1. Ga7AlAs8 (gallium aluminum arsenide) (space group F-43m), Pd atom occupying an Al lattice site, an ordered alloy: DD-RSH-CAM dNN(Pd–As) at q = -2 2.42 Å, Pd displacement from the ideal lattice site, charge state -2 0.08 Å